Calculated properties

crystal  symmetry  case  functional  remark  result
SnGe2STe2  P3m1  -  DFT-PBEsol  without LO-TO splitting  top zone-centre optical mode 207 cm-1
ordered ScTiSi$_{0.25}$Ge$_{0.75}$  I4mm, no. 107  -  r2SCAN+SOC  -  density of electronic states g(E) within roughly 0.4 eV on either side of the Fermi level 0.779 states/eV per atom; ScTiSi–ScTiGe mixing energy (P4/nmm endmembers as reference) -0.108 meV per atom
Au$_{7}$Rh  Fm-3m, no. 225  constrained to the Ir$_{7}$Rh lattice  HSE12s+SOC  -  calculated bandgap energy 0.00 eV
ordered Hg$_{0.75}$Mg$_{0.25}$S$_{0.25}$Se$_{0.75}$  Pm, no. 6  -  DFT (r2SCAN)  -  average distance from Hg to its 4 nearest neighbors 2.651 angstrom
HfRh$_{2}$Ga  I4/mmm, no. 139  -  HSE12  -  calculated bandgap energy 0.00 eV
LaPdMnGe$_{2}$  I-4m2, no. 119  +2% biaxial strain parallel to (110)  hybrid DFT (HSE06)  -  magnetic moment 0.90 μB/atom
Ba$_{3}$La$_{4}$O$_{9}$  R32, no. 155  -  r2SCAN+D4  -  mean electronic dielectric constant ε$_{∞}$ 3.970; directionally averaged long-wavelength refractive index 1.992; optical birefringence (extraordinary minus ordinary) -0.014
V6GeSi  Pm-3  -  hybrid DFT (HSE06)  -  calculated bandgap energy 0.00 eV
Ba2Cu3S5  Cmmm  -  DFT-PBEsol  without LO-TO splitting  top zone-centre optical mode 358 cm-1
Zn$_{2}$HgAsI$_{3}$  Pm, no. 6  +2.4% biaxial (010) strain at constant perpendicular cell length  hybrid DFT (HSE06)  -  calculated direct gap E$_{g}$,dir 1.599 eV; total energy per atom referenced to zero strain 3.938 meV per atom; mean biaxial stress (tension positive) 0.677 GPa
CsCl-type iron monosilicide  -  +1% biaxial strain parallel to (110)  DFT (r2SCAN)  -  total energy per atom referenced to zero strain 2.805 meV per atom; mean biaxial stress (tension positive) 4.311 GPa
Ta$_{2}$Mo$_{3}$  R-3m, no. 166  constrained to the V$_{2}$Mo$_{3}$ lattice  DFT-PBEsol  -  density of electronic states g(E) within roughly 0.2 eV on either side of the Fermi level 0.492 states/eV per atom